Calculated properties

Mo [Im3̄m], freestanding 0.16 nm (100) film, 1 ML thick by r2SCAN (remark: this method missed its lab check on elements' work functions; the relaxation wasn't fully converged; magnetic here, unlike the bulk, perhaps spuriously) → work function 4.28 eV